Compound	Case	Theory	Remark	min. E_seg, E(most stable segregation site) − E(most stable site in bulk Ru) [eV]
W guest atoms at the symmetric (20-21)[1-210] tilt boundary of hcp Ru	solute coverage of 1.39 nm⁻²	RPBE	the same calculation in r2SCAN missed its lab check	-0.19